Relaxed structures from a DFT study of the ligand transfer Cl* + SiI(CH3)3 → I* + SiCl(CH3)3, which hands I to a top Hf atom (originally bonded to 4 O and 3 Cl) on chlorinated monoclinic HfO2(-111), with 9.2 Cl per nm²

They can include metastable forms and reference structures, such as a clean host or a free molecule. Learned potentials proposed many of the starting structures, and made any amorphous part.

A slab (C3Cl24H9Hf36IO60Si), relaxed in r2SCAN+rVV10 with the first 42 atoms held:
134
Lattice="11.8704 0 0 -4.9449 11.0328 0 0 0 30" pbc="T T F"
Cl 4.511 2.11 6
Cl -1.092 5.788 6.001
Cl 5.171 9.465 6
Cl -0.351 2.509 6.469
Cl 5.913 6.187 6.468
Cl 0.31 9.863 6.469
Cl 7.944 3.608 6.684
Cl 2.34 7.286 6.684
Cl -3.265 10.963 6.684
Cl 7.888 0.628 6.99
Cl 2.283 4.305 6.99
Cl -3.322 7.982 6.99
O 10.39 0.469 8.192
Hf 9.594 2.335 8.177
O 4.785 4.146 8.191
Hf 3.989 6.012 8.177
O -0.821 7.824 8.192
Hf -1.616 9.69 8.177
Hf 3.752 2.41 8.281
Hf -1.853 6.087 8.281
Hf 4.413 9.765 8.281
O 4.139 0.48 8.472
O -1.466 4.158 8.473
O 4.799 7.835 8.473
Hf 6.124 0.074 8.667
Hf 0.519 3.752 8.666
Hf 6.784 7.429 8.666
O 1.78 2.051 8.759
O 8.045 5.729 8.76
O 2.44 9.406 8.759
Hf 0.452 0.42 8.874
Hf 6.717 4.098 8.874
Hf 1.112 7.775 8.874
O 5.896 2.092 9.122
O 0.29 5.77 9.121
O 6.556 9.447 9.121
O -0.585 2.196 9.509
O 5.681 5.873 9.509
O 0.076 9.551 9.509
O 8.383 2.891 9.671
O 2.777 6.569 9.671
O -2.828 10.246 9.671
O 3.759 2.92 10.388
O -1.845 6.599 10.388
O 4.42 10.277 10.389
O 6.624 0.19 10.748
O 1.019 3.868 10.747
O 7.284 7.546 10.747
O 0.23 0.289 10.986
O 6.495 3.965 10.985
O 0.89 7.644 10.986
Hf 5.438 2.032 11.283
Hf -0.166 5.71 11.284
Hf 6.098 9.388 11.285
O 4.192 0.409 11.453
O -1.413 4.086 11.451
O 4.851 7.765 11.45
Hf -0.273 2.315 11.622
Hf 5.992 5.993 11.622
Hf 0.388 9.67 11.623
Hf 8.528 3.475 11.666
Hf 2.922 7.154 11.668
Hf -2.682 10.831 11.668
O 9.672 1.691 11.828
O 4.066 5.369 11.826
O -1.538 9.046 11.828
Hf 8.43 0.061 11.984
Hf 2.823 3.741 11.981
Hf -2.782 7.417 11.98
O 1.755 1.819 12.296
O 8.021 5.497 12.291
O 2.415 9.175 12.297
O 7.239 1.906 12.519
O 1.633 5.586 12.518
O -3.973 9.263 12.518
O 4.497 2.846 12.882
O -1.109 6.519 12.883
O 5.157 10.2 12.885
O -0.122 2.904 13.642
O 6.143 6.585 13.639
O 0.539 10.259 13.643
O 8.845 3.584 13.751
O 3.24 7.263 13.751
O -2.368 10.938 13.751
O 7.974 0 14.15
O 2.37 3.678 14.143
O -3.234 7.355 14.144
Hf 1.548 1.676 14.412
Hf 7.814 5.355 14.406
Hf 2.21 9.031 14.414
O 0.208 0.057 14.511
O 6.475 3.732 14.505
O 0.868 7.412 14.509
Hf 7.731 2.021 14.573
Hf 2.13 5.699 14.576
Hf -3.48 9.375 14.574
O 9.716 1.621 14.808
O 4.117 5.301 14.801
O -1.494 8.977 14.806
Hf 4.5 3.369 14.984
Hf -1.105 7.046 14.988
Hf 5.161 10.723 14.997
O 3.468 1.626 15.104
Hf -1.353 3.443 15.135
O -2.145 5.306 15.12
Hf 4.915 7.12 15.139
O 4.128 8.983 15.113
Hf -0.693 10.796 15.136
Cl 5.98 1.48 16.277
Cl 0.376 5.147 16.268
Cl 6.647 8.818 16.274
Cl 0.31 2.167 16.607
Cl 6.592 5.835 16.591
Cl 0.978 9.529 16.607
Cl 8.601 3.248 16.818
Cl 2.985 6.937 16.805
Cl -2.618 10.619 16.81
Cl 3.726 3.675 17.263
Cl -1.816 7.36 17.283
Cl 4.44 11.019 17.292
H 6.255 3.542 18.713
H 8.786 5.409 18.941
C 6.32 3.379 19.789
H 6.938 2.493 19.964
C 8.793 5.182 20.007
I 5.671 6.844 20.141
H 5.311 3.177 20.153
H 9.419 4.296 20.161
H -2.614 6.024 20.522
Si 7.08 4.844 20.645
C 7.066 4.635 22.494
H 7.661 3.759 22.769
H 6.053 4.488 22.87
H 7.491 5.506 22.995

A slab (C3Cl24H9Hf36IO60Si), relaxed in r2SCAN+rVV10 with the first 42 atoms held:
134
Lattice="11.8704 0 0 -4.9449 11.0328 0 0 0 30" pbc="T T F"
Cl 4.511 2.11 6
Cl -1.092 5.788 6.001
Cl 5.171 9.465 6
Cl -0.351 2.509 6.469
Cl 5.913 6.187 6.468
Cl 0.31 9.863 6.469
Cl 7.944 3.608 6.684
Cl 2.34 7.286 6.684
Cl -3.265 10.963 6.684
Cl 7.888 0.628 6.99
Cl 2.283 4.305 6.99
Cl -3.322 7.982 6.99
O 10.39 0.469 8.192
Hf 9.594 2.335 8.177
O 4.785 4.146 8.191
Hf 3.989 6.012 8.177
O -0.821 7.824 8.192
Hf -1.616 9.69 8.177
Hf 3.752 2.41 8.281
Hf -1.853 6.087 8.281
Hf 4.413 9.765 8.281
O 4.139 0.48 8.472
O -1.466 4.158 8.473
O 4.799 7.835 8.473
Hf 6.124 0.074 8.667
Hf 0.519 3.752 8.666
Hf 6.784 7.429 8.666
O 1.78 2.051 8.759
O 8.045 5.729 8.76
O 2.44 9.406 8.759
Hf 0.452 0.42 8.874
Hf 6.717 4.098 8.874
Hf 1.112 7.775 8.874
O 5.896 2.092 9.122
O 0.29 5.77 9.121
O 6.556 9.447 9.121
O -0.585 2.196 9.509
O 5.681 5.873 9.509
O 0.076 9.551 9.509
O 8.383 2.891 9.671
O 2.777 6.569 9.671
O -2.828 10.246 9.671
O 3.76 2.92 10.389
O -1.846 6.599 10.388
O 4.42 10.276 10.388
O 6.624 0.19 10.748
O 1.019 3.867 10.746
O 7.284 7.546 10.747
O 0.23 0.289 10.986
O 6.495 3.967 10.986
O 0.89 7.644 10.985
Hf 5.439 2.032 11.285
Hf -0.165 5.709 11.282
Hf 6.098 9.388 11.282
O 4.192 0.408 11.452
O -1.414 4.087 11.452
O 4.852 7.765 11.452
Hf -0.273 2.315 11.621
Hf 5.992 5.994 11.624
Hf 0.388 9.669 11.622
Hf 8.527 3.477 11.667
Hf 2.922 7.154 11.668
Hf -2.681 10.832 11.666
O 9.672 1.692 11.826
O 4.067 5.368 11.83
O -1.538 9.046 11.831
Hf 8.428 0.063 11.98
Hf 2.825 3.739 11.981
Hf -2.782 7.416 11.98
O 1.756 1.819 12.295
O 8.018 5.498 12.295
O 2.415 9.174 12.296
O 7.239 1.908 12.518
O 1.633 5.585 12.515
O -3.973 9.264 12.517
O 4.498 2.842 12.885
O -1.108 6.521 12.881
O 5.158 10.202 12.882
O -0.117 2.911 13.639
O 6.139 6.583 13.646
O 0.537 10.258 13.644
O 8.841 3.585 13.75
O 3.242 7.26 13.751
O -2.364 10.94 13.752
O 2.375 3.679 14.145
O -3.235 7.358 14.144
O 3.03 11.031 14.14
Hf 1.549 1.68 14.409
Hf 7.811 5.355 14.413
Hf 2.211 9.03 14.414
O 0.211 0.064 14.505
O 6.474 3.733 14.512
O 0.868 7.413 14.502
Hf 7.734 2.019 14.575
Hf 2.13 5.7 14.572
Hf -3.482 9.378 14.568
O 9.722 1.624 14.792
O 4.115 5.299 14.818
O -1.498 8.978 14.819
Hf 4.501 3.367 14.992
Hf -1.104 7.046 14.983
Hf 5.16 10.723 14.982
O 3.462 1.627 15.118
Hf -1.354 3.444 15.129
O -2.141 5.307 15.107
O 4.13 8.98 15.107
Hf -0.692 10.797 15.137
Hf 4.916 7.119 15.151
Cl 5.983 1.467 16.268
Cl 0.379 5.14 16.26
Cl 6.645 8.843 16.27
Cl 0.305 2.162 16.606
Cl 6.597 5.858 16.606
Cl 0.971 9.521 16.606
Cl 8.596 3.263 16.809
Cl 2.97 6.938 16.802
Cl -2.612 10.614 16.825
Cl 9.309 0 17.249
Cl 3.777 3.661 17.29
Cl -1.814 7.325 17.286
H 0.008 0.043 18.818
H -3.006 8.705 19.353
I 5.321 7.953 19.79
C 11.743 0.139 19.896
H 10.754 0.566 20.067
H 0.624 0.841 20.271
C -3.19 8.81 20.423
Si 7 9.531 20.748
H -2.419 9.469 20.833
H -3.077 7.826 20.88
C 6.635 9.652 22.569
H 5.63 10.034 22.749
H -4.522 10.334 23.042
H 6.722 8.68 23.055

A slab (C3Cl24H9Hf36IO60Si), relaxed in r2SCAN+rVV10 with the first 42 atoms held:
134
Lattice="11.8704 0 0 -4.9449 11.0328 0 0 0 30" pbc="T T F"
Cl 4.511 2.11 6
Cl -1.092 5.788 6.001
Cl 5.171 9.465 6
Cl -0.351 2.509 6.469
Cl 5.913 6.187 6.468
Cl 0.31 9.863 6.469
Cl 7.944 3.608 6.684
Cl 2.34 7.286 6.684
Cl -3.265 10.963 6.684
Cl 7.888 0.628 6.99
Cl 2.283 4.305 6.99
Cl -3.322 7.982 6.99
O 10.39 0.469 8.192
Hf 9.594 2.335 8.177
O 4.785 4.146 8.191
Hf 3.989 6.012 8.177
O -0.821 7.824 8.192
Hf -1.616 9.69 8.177
Hf 3.752 2.41 8.281
Hf -1.853 6.087 8.281
Hf 4.413 9.765 8.281
O 4.139 0.48 8.472
O -1.466 4.158 8.473
O 4.799 7.835 8.473
Hf 6.124 0.074 8.667
Hf 0.519 3.752 8.666
Hf 6.784 7.429 8.666
O 1.78 2.051 8.759
O 8.045 5.729 8.76
O 2.44 9.406 8.759
Hf 0.452 0.42 8.874
Hf 6.717 4.098 8.874
Hf 1.112 7.775 8.874
O 5.896 2.092 9.122
O 0.29 5.77 9.121
O 6.556 9.447 9.121
O -0.585 2.196 9.509
O 5.681 5.873 9.509
O 0.076 9.551 9.509
O 8.383 2.891 9.671
O 2.777 6.569 9.671
O -2.828 10.246 9.671
O 3.759 2.921 10.389
O -1.845 6.599 10.389
O 4.42 10.276 10.387
O 6.624 0.19 10.747
O 1.019 3.867 10.748
O 7.284 7.547 10.747
O 0.23 0.289 10.985
O 6.494 3.966 10.985
O 0.89 7.644 10.986
Hf 5.437 2.033 11.284
Hf -0.167 5.71 11.284
Hf 6.1 9.386 11.281
O 4.192 0.408 11.452
O -1.413 4.087 11.452
O 4.852 7.765 11.45
Hf -0.273 2.315 11.622
Hf 5.992 5.994 11.623
Hf 0.387 9.67 11.623
Hf 8.527 3.477 11.667
Hf 2.922 7.154 11.668
Hf -2.683 10.831 11.668
O 9.672 1.691 11.825
O 4.067 5.368 11.827
O -1.538 9.047 11.828
Hf 8.427 0.063 11.978
Hf 2.824 3.739 11.983
Hf -2.781 7.417 11.982
O 1.756 1.819 12.297
O 8.02 5.498 12.292
O 2.415 9.174 12.296
O 7.238 1.908 12.516
O 1.633 5.585 12.518
O -3.973 9.263 12.519
O 4.497 2.843 12.884
O -1.109 6.522 12.884
O 5.158 10.2 12.88
O -0.119 2.907 13.642
O 6.14 6.583 13.641
O 0.537 10.257 13.644
O 8.843 3.584 13.749
O 3.24 7.261 13.751
O -2.366 10.94 13.753
O 2.372 3.678 14.148
O -3.236 7.357 14.147
O 3.03 11.032 14.138
Hf 1.549 1.678 14.412
Hf 7.813 5.355 14.409
Hf 2.208 9.03 14.412
O 0.21 0.059 14.505
O 6.474 3.731 14.507
O 0.866 7.413 14.508
Hf 7.733 2.019 14.572
Hf 2.127 5.701 14.574
Hf -3.48 9.376 14.576
O 9.72 1.622 14.796
O 4.113 5.3 14.811
O -1.495 8.978 14.812
Hf 4.501 3.369 14.995
Hf -1.107 7.047 14.994
Hf 5.161 10.722 14.973
O 3.464 1.629 15.117
Hf -1.353 3.443 15.133
O -2.14 5.305 15.108
Hf 4.915 7.119 15.143
O 4.128 8.982 15.108
Hf -0.694 10.798 15.138
Cl 5.987 1.465 16.268
Cl 0.379 5.142 16.268
Cl 6.638 8.837 16.279
Cl 0.307 2.161 16.608
Cl 6.6 5.85 16.59
Cl 0.971 9.519 16.61
Cl 8.598 3.258 16.812
Cl 2.981 6.938 16.807
Cl -2.618 10.615 16.816
Cl 9.323 0.009 17.251
Cl 3.795 3.669 17.292
Cl -1.834 7.342 17.286
H 3.106 9.369 19.131
H 6.273 10.347 19.211
I 5.564 6.961 20.017
C 3.14 9.484 20.215
C 6.12 10.415 20.288
H 10.738 0.402 20.515
H 2.812 10.5 20.455
H 2.432 8.781 20.658
H 7.077 10.242 20.784
Si 4.853 9.185 20.878
C 4.841 9.087 22.738
H 4.146 8.325 23.092
H 5.831 8.854 23.129
H 4.529 10.05 23.154

A slab (C3Cl24H9Hf36IO60Si), relaxed in r2SCAN+rVV10 with the first 42 atoms held:
134
Lattice="11.8704 0 0 -4.9449 11.0328 0 0 0 30" pbc="T T F"
Cl 4.511 2.11 6
Cl -1.092 5.788 6.001
Cl 5.171 9.465 6
Cl -0.351 2.509 6.469
Cl 5.913 6.187 6.468
Cl 0.31 9.863 6.469
Cl 7.944 3.608 6.684
Cl 2.34 7.286 6.684
Cl -3.265 10.963 6.684
Cl 7.888 0.628 6.99
Cl 2.283 4.305 6.99
Cl -3.322 7.982 6.99
O 10.39 0.469 8.192
Hf 9.594 2.335 8.177
O 4.785 4.146 8.191
Hf 3.989 6.012 8.177
O -0.821 7.824 8.192
Hf -1.616 9.69 8.177
Hf 3.752 2.41 8.281
Hf -1.853 6.087 8.281
Hf 4.413 9.765 8.281
O 4.139 0.48 8.472
O -1.466 4.158 8.473
O 4.799 7.835 8.473
Hf 6.124 0.074 8.667
Hf 0.519 3.752 8.666
Hf 6.784 7.429 8.666
O 1.78 2.051 8.759
O 8.045 5.729 8.76
O 2.44 9.406 8.759
Hf 0.452 0.42 8.874
Hf 6.717 4.098 8.874
Hf 1.112 7.775 8.874
O 5.896 2.092 9.122
O 0.29 5.77 9.121
O 6.556 9.447 9.121
O -0.585 2.196 9.509
O 5.681 5.873 9.509
O 0.076 9.551 9.509
O 8.383 2.891 9.671
O 2.777 6.569 9.671
O -2.828 10.246 9.671
O 3.76 2.921 10.389
O -1.845 6.598 10.388
O 4.42 10.276 10.389
O 6.623 0.19 10.748
O 1.019 3.868 10.747
O 7.284 7.545 10.747
O 0.23 0.289 10.986
O 6.495 3.966 10.986
O 0.89 7.644 10.985
Hf 5.438 2.032 11.284
Hf -0.167 5.71 11.283
Hf 6.098 9.388 11.284
O 4.191 0.409 11.452
O -1.413 4.087 11.452
O 4.852 7.764 11.451
Hf -0.272 2.315 11.622
Hf 5.993 5.992 11.622
Hf 0.387 9.671 11.622
Hf 8.528 3.476 11.667
Hf 2.923 7.154 11.666
Hf -2.683 10.832 11.668
O 9.672 1.692 11.827
O 4.067 5.369 11.827
O -1.539 9.046 11.828
Hf 8.43 0.063 11.982
Hf 2.825 3.739 11.983
Hf -2.782 7.417 11.981
O 1.755 1.819 12.296
O 8.021 5.496 12.295
O 2.415 9.175 12.294
O 7.238 1.907 12.518
O 1.633 5.586 12.517
O -3.973 9.264 12.519
O 4.497 2.844 12.884
O -1.107 6.522 12.883
O 5.157 10.2 12.884
O -0.123 2.903 13.643
O 6.144 6.581 13.641
O 0.538 10.259 13.643
O 3.239 7.263 13.749
O 8.842 3.583 13.751
O -2.367 10.94 13.752
O 7.974 0 14.146
O 2.369 3.678 14.146
O -3.235 7.355 14.144
Hf 1.546 1.678 14.413
Hf 7.811 5.353 14.412
Hf 2.209 9.032 14.409
O 0.209 0.057 14.512
O 6.472 3.734 14.51
O 0.869 7.414 14.509
Hf 7.73 2.021 14.574
Hf 2.127 5.7 14.571
Hf -3.478 9.376 14.575
O 9.716 1.621 14.806
O 4.112 5.3 14.803
O -1.493 8.978 14.806
Hf 4.499 3.37 14.994
Hf -1.106 7.045 14.986
Hf 5.16 10.724 14.993
O 3.463 1.629 15.112
Hf -1.355 3.442 15.137
O -2.141 5.305 15.109
Hf 4.914 7.121 15.135
O 4.125 8.983 15.111
Hf -0.695 10.799 15.136
Cl 5.982 1.464 16.27
Cl 0.376 5.147 16.262
Cl 6.644 8.825 16.271
Cl 0.313 2.17 16.608
Cl 6.577 5.845 16.605
Cl 0.972 9.516 16.607
Cl 8.588 3.26 16.809
Cl 2.994 6.935 16.81
Cl -2.613 10.614 16.816
Cl 3.77 3.671 17.283
Cl -1.855 7.343 17.274
Cl 4.426 11.02 17.282
H 0.701 6.713 18.617
H 2.682 9.154 19.057
H -0.471 9.478 19.256
C 0.822 6.49 19.681
H 1.676 5.822 19.802
H -0.077 5.969 20.015
C 2.676 8.9 20.121
H 3.517 8.232 20.314
C -0.379 9.242 20.32
Si 1.064 8.096 20.594
H -1.315 8.781 20.64
H 2.84 9.819 20.686
H -0.254 10.175 20.872
I 1.169 7.579 23.013

A slab (C3Cl24H9Hf36IO60Si), relaxed in r2SCAN+rVV10 with the first 42 atoms held:
134
Lattice="11.8704 0 0 -4.9449 11.0328 0 0 0 30" pbc="T T F"
Cl 4.511 2.11 6
Cl -1.092 5.788 6.001
Cl 5.171 9.465 6
Cl -0.351 2.509 6.469
Cl 5.913 6.187 6.468
Cl 0.31 9.863 6.469
Cl 7.944 3.608 6.684
Cl 2.34 7.286 6.684
Cl -3.265 10.963 6.684
Cl 7.888 0.628 6.99
Cl 2.283 4.305 6.99
Cl -3.322 7.982 6.99
O 10.39 0.469 8.192
Hf 9.594 2.335 8.177
O 4.785 4.146 8.191
Hf 3.989 6.012 8.177
O -0.821 7.824 8.192
Hf -1.616 9.69 8.177
Hf 3.752 2.41 8.281
Hf -1.853 6.087 8.281
Hf 4.413 9.765 8.281
O 4.139 0.48 8.472
O -1.466 4.158 8.473
O 4.799 7.835 8.473
Hf 6.124 0.074 8.667
Hf 0.519 3.752 8.666
Hf 6.784 7.429 8.666
O 1.78 2.051 8.759
O 8.045 5.729 8.76
O 2.44 9.406 8.759
Hf 0.452 0.42 8.874
Hf 6.717 4.098 8.874
Hf 1.112 7.775 8.874
O 5.896 2.092 9.122
O 0.29 5.77 9.121
O 6.556 9.447 9.121
O -0.585 2.196 9.509
O 5.681 5.873 9.509
O 0.076 9.551 9.509
O 8.383 2.891 9.671
O 2.777 6.569 9.671
O -2.828 10.246 9.671
O 3.759 2.92 10.388
O -1.844 6.599 10.388
O 4.42 10.277 10.389
O 6.624 0.19 10.748
O 1.019 3.867 10.748
O 7.284 7.546 10.747
O 0.23 0.289 10.985
O 6.495 3.965 10.985
O 0.89 7.644 10.986
Hf 5.438 2.032 11.283
Hf -0.166 5.71 11.284
Hf 6.098 9.388 11.285
O 4.192 0.409 11.453
O -1.413 4.086 11.452
O 4.852 7.765 11.45
Hf -0.273 2.314 11.623
Hf 5.992 5.993 11.621
Hf 0.388 9.67 11.623
Hf 8.528 3.476 11.667
Hf 2.922 7.154 11.668
Hf -2.683 10.831 11.668
O 9.672 1.691 11.828
O 4.066 5.369 11.826
O -1.538 9.046 11.828
Hf 8.43 0.061 11.984
Hf 2.823 3.741 11.981
Hf -2.782 7.418 11.98
O 1.755 1.819 12.297
O 8.021 5.497 12.29
O 2.416 9.175 12.297
O 7.239 1.907 12.519
O 1.633 5.587 12.518
O -3.973 9.263 12.518
O 4.498 2.846 12.882
O -1.109 6.519 12.884
O 5.158 10.2 12.885
O -0.122 2.903 13.643
O 6.143 6.585 13.639
O 0.538 10.259 13.642
O 8.846 3.585 13.752
O 3.241 7.263 13.751
O -2.369 10.938 13.751
O 7.974 0 14.15
O 2.37 3.678 14.142
O -3.234 7.355 14.144
Hf 1.547 1.676 14.413
Hf 7.814 5.356 14.406
Hf 2.21 9.031 14.414
O 0.207 0.057 14.511
O 6.476 3.732 14.506
O 0.868 7.413 14.508
Hf 7.731 2.021 14.574
Hf 2.13 5.699 14.576
Hf -3.48 9.376 14.574
O 9.716 1.622 14.809
O 4.117 5.301 14.801
O -1.494 8.977 14.807
Hf 4.5 3.369 14.984
Hf -1.105 7.046 14.988
Hf 5.161 10.724 14.997
O 3.468 1.626 15.102
Hf -1.354 3.444 15.136
O -2.146 5.306 15.122
Hf 4.915 7.12 15.14
O 4.129 8.983 15.111
Hf -0.693 10.796 15.135
Cl 5.979 1.481 16.277
Cl 0.377 5.146 16.266
Cl 6.648 8.817 16.275
Cl 0.306 2.168 16.609
Cl 6.59 5.835 16.593
Cl 0.978 9.53 16.606
Cl 8.601 3.249 16.82
Cl 2.984 6.938 16.804
Cl -2.619 10.621 16.81
Cl 3.72 3.672 17.261
Cl -1.814 7.361 17.284
Cl 4.436 11.017 17.291
H 6.238 3.52 18.711
H 8.695 5.492 18.932
C 6.329 3.354 19.785
H 6.999 2.503 19.945
C 8.712 5.276 20
I 5.52 6.785 20.127
H 5.34 3.092 20.163
H 9.387 4.429 20.161
H -2.74 6.147 20.507
Si 7.019 4.855 20.639
C 7.011 4.652 22.489
H 7.643 3.804 22.77
H 6.004 4.463 22.862
H 7.396 5.543 22.986
